Calculated properties

DFT (r2SCAN) run on U₂Ru₂Sn [#127], point defect Bi_Sn, substitution level 1/6 finished: cell parameter a = 7.551 Å, c = 3.461 Å, avg. dopant–NN distance (4 neighbors) = 2.985 Å, ΔV/V (per-atom volumes) = 0.494 %
HSE12s+SOC run on ordered SrSe₀.₈Te₀.₂ [#87], (100) slab, 9.9 Å thin film finished: ionization potential (IP) = 4.9 eV
DFT (r2SCAN) run on Mg3Cd2HgS6 [Cm], neutral Mg vacancy (site 2 of 3), 36-atom cell finished: total spin moment per cell = 2 Bohr magnetons, max. atomic spin moment ms = 0.293 Bohr magnetons
hybrid DFT (HSE06) run on NaLaHf₂O₆ [#44], point defect Fᵢ⁰, supercell of 30 atoms finished: largest host-atom relaxation distance = 0.836 Å
DFT (r2SCAN) run on Zr₄Ta₄Rh [#139] (remark: doubtful) finished: cell parameter a = 10.28 Å, c = 3.275 Å
mTASK run on Pb₃Ti₂SnO₉ [#25], point defect Pb_Ti⁰, supercell of 30 atoms finished: computed widest DOS gap near the Fermi level EF = 2.872 eV, computed occupied-unoccupied gap = 2.872 eV
DFT (r2SCAN) run on Fr₄HgAsP [#11] (remark: doubtful) finished: directional harmonic mean hole mass ⟨1/mh*⟩⁻¹ = 0.996 m_0
hybrid DFT (HSE06) run on Ta2NbRu4Co5 [Pm] finished: electronic density of states near the Fermi level (within about 0.4 eV) = 0.598 states/eV per atom
optPBE-vdW run on CaPd₂Ag₄ [#139], point defect Ag_Pd⁰, supercell of 28 atoms finished: electronic density of states near the Fermi level (within about 0.4 eV) = 0.332 states/eV per atom
DFT (r2SCAN) run on AgAl₃As₂Se₂ [#115], point defect P_Se, substitution level 1/8 finished: cell parameter a = 3.975 Å, c = 11.94 Å, avg. dopant–NN distance (4 neighbors) = 2.364 Å, ΔV/V (per-atom volumes) = -0.921 %
PET-OMat-S (machine-learned potential) run on La₅As₄S [#139] finished: formation energy per atom = -1.7 eV per atom
DFT (r2SCAN) run on Y₄AsP₂ [#11], point defect V_P⁰, 28-atom simulation cell, with respect to the elemental phases finished: formation enthalpy = 4.3 eV
r2SCAN+rVV10 run on Ruddlesden–Popper Sr₃Ti₂O₇, point defect W_Sr (12-fold site), substitution level 1/12 (remark: doubtful: the moment doesn't fit the electron count, so bands are partly filled on this k-mesh) finished: total spin moment per cell = 3.556 Bohr magnetons, max. atomic spin moment ms = 1.604 Bohr magnetons
hybrid DFT (HSE06) run on ordered In₀.₅Ga₀.₅As [#38] finished: computed electronic band gap = 0.0 eV [expt.: In0.5Ga0.5As (alloy, F-43m): band gap 0.81 eV]
DD-RSH-CAM run on TlCu₂InCl₆ [#148], point defect Al_In, substitution level 1/4 finished: computed widest DOS gap near the Fermi level EF = 4.921 eV, computed occupied-unoccupied gap = 4.921 eV
r2SCAN+rVV10 run on Sc₂NiGa [#123] finished: formation energy per atom = -0.6 eV per atom
EV93 run on Mg3SSe2 [Immm], (100) surface, 3.8 Å film finished: ionization potential (IP) = 5.2 eV
DFT-PBEsol run on Ag7Cu3 [P4/mmm], (101) surface, 8.4 Å film finished: E_surf = 1.4 J/m²
r2SCAN+D3(BJ) run on 2H-NbTe2 [P63/mmc], neutral Nb vacancy, 24-atom cell finished: average outward movement of the atoms coordinating the defect site = -0.007 Å, largest host-atom relaxation distance = 0.134 Å
DFT-PBEsol run on Pd₆Ag₅Bi [#65], (010) slab, 12.5 Å thin film finished: electronic density of states near the Fermi level (within about 0.2 eV) = 0.282 states/eV per atom
hybrid DFT (HSE06) run on Pd4AgO8 [C2/m], (110) surface, 15.6 Å film (remark: doubtful: it includes the strain energy of another functional's geometry) finished: E_surf = 0.7 J/m²
DFT (r2SCAN) run on Mo2SSe2Te, As substituting for Se (site 2 of 2) in a sheet, 1 in 12 (remark: doubtful) finished: vacuum work function = 5.0 eV
DD-RSH-CAM+SOC run on Mg4SnSiO8 [C2/m], neutral O vacancy (next to 3 Mg and 1 Si), 28-atom cell finished: computed widest DOS gap near the Fermi level EF = 3.133 eV, computed occupied-unoccupied gap = 2.962 eV
DFT (r2SCAN) run on AgInTe₂ (silver indium telluride) [#122], point defect Cd_In, substitution level 1/8 (remark: doubtful) finished: substitution energy = 0.5 eV
DFT-PBEsol run on AgCu₂PS₄ [#121], point defect Mn_Cu, substitution level 1/8 finished: substitution energy = 0.6 eV
DFT (r2SCAN) run on MoN (molybdenum mononitride) [#159], point defect Hf_Mo (site 1 of 2), substitution level 1/24 (remark: doubtful: a reported test of magnetic order or of stability may not show what is said of it) finished: substitution energy = -2.0 eV
DFT (r2SCAN) run on CaH₂F₄ [#70], (010) slab, 10.1 Å thin film finished: E_surf = 0.5 J/m²
AM05 run on ordered Si₀.₅Ge₀.₅ [#146], point defect Co_Si (site 3 of 4), substitution level 1/24 (remark: doubtful: it includes the strain energy of another functional's geometry) finished: substitution energy = 1.5 eV
PET-MAD-S 1.6 (machine-learned potential) run on CaPdGe₂ [#63] finished: average volume per atom = 19 Å^3/atom
MVS run on stannite Cu₂CdSiTe₄, point defect Sn_Cu, substitution level 1/8 finished: computed widest DOS gap near the Fermi level EF = 0.323 eV, computed occupied-unoccupied gap = 0.000 eV
hybrid DFT (HSE06) run on Mn₂Zn₅ [#15], (100) slab, 11.7 Å thin film (remark: not the ground state) finished: electronic density of states near the Fermi level (within about 0.2 eV) = 0.341 states/eV per atom, spin polarization around the Fermi energy = -29.04 %, max. atomic spin moment ms = 4.222 Bohr magnetons
PET-OMAD-S (machine-learned potential) run on zincblende aluminum arsenide, (110) slab, 12.1 Å thin film finished: E_surf = 0.8 J/m²